Computed values

We ran DFT-r2SCAN on Ca2C3 in C2/m (remark: doubtful) and found that its mean electron mass is 0.55 electron masses.
When ZnCaGeS4 in I-4 is calculated with DFT-r2SCAN, the mean electron mass is 0.52 electron masses.
When Au3N in Pm-3m is calculated with MN15-L, the mean electron mass is 0.31 electron masses.
When ScCuBaSe3 in P21/m is calculated with DFT-PBEsol (remark: doubtful: the gap is so narrow that the bands may be inverted), the mean electron mass is 0.50 electron masses.
We ran DFT-HSE06 on PbSrSO6 in P312 and found that its mean electron mass is 0.46 electron masses.
When Ti2Ru3Sb2 in R3m is calculated with DFT-PBEsol, the mean electron mass is 0.66 electron masses.
We ran DFT-PBEsol on SnCsF2Br in Cm (remark: doubtful) and found that its mean electron mass is 0.93 electron masses.
When CaLi2Cl2Br2 in Cmmm is calculated with DFT-r2SCAN, the mean electron mass is 0.77 electron masses.
We ran DFT-PBEsol on B2Al2PAs3 in Cm (remark: doubtful) and found that its mean electron mass is 0.26 electron masses.
When Cu4Zn2SiGeSe5S3 in P1 is calculated with TM, the mean electron mass is 0.14 electron masses.
We ran DFT (LDA) on SnSrSe2 in Cm (remark: doubtful: the gap is so narrow that the bands may be inverted) and found that its mean electron mass is 0.13 electron masses.
We ran WC on ZnPtNbLi in F-43m and found that its mean electron mass is 0.20 electron masses.